DFT results

With r2SCAN meta-GGA, we obtain for Ni3ZrSi2 (space group P6/mmm, No. 191) a density of states N(E) averaged over approximately E_F ± 0.2 eV of 0.413 states/eV per atom, a near-E_F spin polarization of -6.57 % and a maximum spin magnetic moment on a single atom of 0.412 μB.
Calculations on In2Rh (space group I4/mcm, No. 140) with r2SCAN-L (remark: doubtful) yield a density of states N(E) averaged over approximately E_F ± 0.2 eV of 0.544 states/eV per atom.
With HISS, we obtain for CuAu (space group Pm-3m, No. 221) a density of states N(E) averaged over approximately E_F ± 0.2 eV of 0.223 states/eV per atom and an average Fermi velocity of 16.06 10⁵ m/s.
Calculations on ZnCo4Sc (space group F-43m, No. 216) (+4.5% [111] uniaxial strain, lateral dimensions fixed) with r2SCAN meta-GGA yield a density of states N(E) averaged over approximately E_F ± 0.2 eV of 0.912 states/eV per atom, a near-E_F spin polarization of -47.95 %, a maximum spin magnetic moment on a single atom of 1.806 μB, an elastic strain energy of 16.03 meV per atom and a stress along the uniaxial loading direction (positive for tension) of 8.578 GPa.
With SCAN, we obtain for Ru2LaGeP (space group I4mm, No. 107) a density of states N(E) averaged over approximately E_F ± 0.2 eV of 0.410 states/eV per atom.
Calculations on CoMnCrSi (space group F-43m, No. 216) with WC (remark: doubtful) yield a density of states N(E) averaged over approximately E_F ± 0.2 eV of 0.314 states/eV per atom, an average Fermi velocity of 1.442 10⁵ m/s, a near-E_F spin polarization of 58.07 % and a maximum spin magnetic moment on a single atom of 2.384 μB.
Calculations on CuAu3 (space group I4/mmm, No. 139) (under biaxial strain of +2.4% in the (100) plane) with optB88-vdW yield a density of states N(E) averaged over approximately E_F ± 0.2 eV of 0.275 states/eV per atom, an average Fermi velocity of 11.28 10⁵ m/s, an elastic strain energy of 0.848 meV per atom and an avg. in-plane stress (+ = tension) of 0.389 GPa.
With optB88-vdW, we obtain for ordered Hf0.5Zr0.5SiAs (space group P4mm, No. 99) (keeping the HfZrGe2As2 lattice) (remark: doubtful) a density of states N(E) averaged over approximately E_F ± 0.2 eV of 0.380 states/eV per atom.
Calculations on ordered Sn0.4Si0.4Ge0.2 (space group R3m, No. 160) (-2.4% [0001] uniaxial strain, lateral dimensions fixed) with optB88-vdW yield a density of states N(E) averaged over approximately E_F ± 0.2 eV of 0.037 states/eV per atom, an elastic strain energy of 5.965 meV per atom and a stress along the uniaxial loading direction (positive for tension) of -2.962 GPa.
With HSE12s, we obtain for IrLu (space group P6_3/mmc, No. 194) ([0001] axis strained uniaxially by -1.2%) a density of states N(E) averaged over approximately E_F ± 0.2 eV of 0.469 states/eV per atom, an average Fermi velocity of 3.877 10⁵ m/s, an elastic strain energy of 0.583 meV per atom and a stress along the uniaxial loading direction (positive for tension) of -0.955 GPa.
With vdW-DF-cx, we obtain for Al2IrMo3Ta2 (space group P4mm, No. 99) a density of states N(E) averaged over approximately E_F ± 0.2 eV of 0.754 states/eV per atom.
Calculations on AuY3Mg3Si2 (space group P-62m, No. 189) with HSEsol yield a density of states N(E) averaged over approximately E_F ± 0.2 eV of 0.199 states/eV per atom.
Calculations on GeSi6C (space group R3m, No. 160) ([1-100] axis strained uniaxially by +2.4%) with r2SCAN meta-GGA yield a density of states N(E) averaged over approximately E_F ± 0.2 eV of 0.036 states/eV per atom, an elastic strain energy of 5.256 meV per atom and a stress along the uniaxial loading direction (positive for tension) of 3.842 GPa.
With HISS, we obtain for Ru3Ta2La (space group P4/mmm, No. 123) a density of states N(E) averaged over approximately E_F ± 0.2 eV of 0.489 states/eV per atom.
Calculations on Mo2LaSi2C (space group P4/mmm, No. 123) ([110] axis strained uniaxially by +2.4%) with r2SCAN meta-GGA yield a density of states N(E) averaged over approximately E_F ± 0.2 eV of 0.428 states/eV per atom, an elastic strain energy of 7.269 meV per atom and a stress along the uniaxial loading direction (positive for tension) of 5.855 GPa.
Calculations on ScSi2 (space group P6/mmm, No. 191) (keeping the YSi2 lattice) with r2SCAN meta-GGA yield a density of states N(E) averaged over approximately E_F ± 0.2 eV of 0.626 states/eV per atom and an average Fermi velocity of 6.266 10⁵ m/s.
Calculations on Pt3CaB (space group P-6m2, No. 187) with r2SCAN meta-GGA yield a density of states N(E) averaged over approximately E_F ± 0.2 eV of 0.139 states/eV per atom, a direction-averaged Drude plasma frequency of 3.967 eV, a Drude plasma frequency for light polarized in the basal plane of 4.010 eV, a Drude ħω_p (c-axis component) of 3.878 eV, an orientation-averaged ρλ product of 26.83 10⁻¹⁶ Ω m² and a bulk resistivity × MFP, basal plane of 27.31 10⁻¹⁶ Ω m².
With HISS, we obtain for TaInSe2 (space group P-6m2) a density of states N(E) averaged over approximately E_F ± 0.2 eV of 0.341 states/eV per atom and an average Fermi velocity of 6.111 10⁵ m/s.
With v2-sregTM, we obtain for ZrWSeTe3 (space group P3m1) a density of states N(E) averaged over approximately E_F ± 0.2 eV of 0.280 states/eV per atom.
With SOGGA, we obtain for CoPtNi2 (space group P4/mmm, No. 123) a density of states N(E) averaged over approximately E_F ± 0.2 eV of 1.401 states/eV per atom, an average Fermi velocity of 2.670 10⁵ m/s, a near-E_F spin polarization of -69.41 % and a maximum spin magnetic moment on a single atom of 1.799 μB.
With DFT (PBEsol), we obtain for HfGeS2 (space group R-3m) a density of states N(E) averaged over approximately E_F ± 0.2 eV of 0.419 states/eV per atom, an average Fermi velocity of 6.750 10⁵ m/s, a shear modulus (VRH average) of 24.13 GPa, a Young's modulus E in the Hill approximation of 63.95 GPa, a C11 of 111.9 GPa and a C12 of 34.98 GPa.
Calculations on AuIrCa (space group Imma, No. 74) with r2SCAN meta-GGA yield a density of states N(E) averaged over approximately E_F ± 0.2 eV of 0.732 states/eV per atom, a direction-averaged Drude plasma frequency of 3.465 eV and an orientation-averaged ρλ product of 15.70 10⁻¹⁶ Ω m².
Calculations on AlIrHfMg (space group F-43m, No. 216) (keeping the MgHfIrGa lattice) with WC yield a density of states N(E) averaged over approximately E_F ± 0.2 eV of 0.229 states/eV per atom and an average Fermi velocity of 3.182 10⁵ m/s.
With r2SCAN meta-GGA, we obtain for AlTiY (space group P4/nmm, No. 129) a density of states N(E) averaged over approximately E_F ± 0.2 eV of 1.074 states/eV per atom, a direction-averaged Drude plasma frequency of 2.575 eV, a Drude plasma frequency for light polarized in the basal plane of 2.644 eV, a Drude ħω_p (c-axis component) of 2.430 eV, an orientation-averaged ρλ product of 18.75 10⁻¹⁶ Ω m² and a bulk resistivity × MFP, basal plane of 18.04 10⁻¹⁶ Ω m².
Calculations on CoFeBaP2 (space group I-4m2, No. 119) with DFT-LDA yield a density of states N(E) averaged over approximately E_F ± 0.2 eV of 0.458 states/eV per atom.
With r2SCAN meta-GGA, we obtain for PbAu2BaTe4 (space group I222, No. 23) (keeping the BaAu2GeTe4 lattice) a density of states N(E) averaged over approximately E_F ± 0.2 eV of 0.132 states/eV per atom.
Calculations on MoGeSi (space group C2/c) (on the lattice of TiGeSi) with DFT (PBEsol) yield a density of states N(E) averaged over approximately E_F ± 0.2 eV of 0.183 states/eV per atom, a direction-averaged Drude plasma frequency of 1.600 eV and an orientation-averaged ρλ product of 62.50 10⁻¹⁶ Ω m².
With DFT-LDA, we obtain for Ti2TaW5 (space group C2/m) (+1.5% biaxial strain in the (001) plane) a density of states N(E) averaged over approximately E_F ± 0.2 eV of 0.907 states/eV per atom.
Calculations on TiAlSe (space group P4/nmm) (on the lattice of ZrAlSe) with DFT (PBEsol) yield a density of states N(E) averaged over approximately E_F ± 0.2 eV of 0.713 states/eV per atom.
Calculations on Ir3Au (space group Cmmm) (on the lattice of Pt3Au) with r2SCAN meta-GGA yield a density of states N(E) averaged over approximately E_F ± 0.2 eV of 1.520 states/eV per atom, a direction-averaged Drude plasma frequency of 6.628 eV and an orientation-averaged ρλ product of 5.210 10⁻¹⁶ Ω m².
With DFT (PBEsol), we obtain for In2MgP2 (space group R-3m, No. 166) a density of states N(E) averaged over approximately E_F ± 0.2 eV of 0.077 states/eV per atom, a shear modulus (VRH average) of 32.05 GPa, a Young's modulus E in the Hill approximation of 81.97 GPa, a C11 of 109.8 GPa, a C12 of 36.81 GPa and a C13 of 34.49 GPa.
With DFT (PBEsol), we obtain for CoIrMoW (space group Pmmm, No. 47) (under biaxial strain of +1.2% in the (001) plane) a density of states N(E) averaged over approximately E_F ± 0.2 eV of 0.544 states/eV per atom, an average Fermi velocity of 5.844 10⁵ m/s, an elastic strain energy of 6.563 meV per atom and an avg. in-plane stress (+ = tension) of 6.392 GPa.